First-principles data

Pr2MgAu5Zn2 (space group R-3m) by a learned potential, quasi-harmonic to first order, on a structure that the potential relaxed and DFT didn't => mean linear thermal expansion at 300 K by a learned potential 16.0 10⁻⁶/K, mean linear thermal expansion from 300 to 1000 K by a learned potential 16.2 10⁻⁶/K, mean Grüneisen parameter at 300 K by a learned potential 2.33, thermal pressure coefficient at 300 K by a learned potential 4.66 MPa/K, thermal expansion along a at 300 K by a learned potential 16.4 10⁻⁶/K, thermal expansion along b at 300 K by a learned potential 16.4 10⁻⁶/K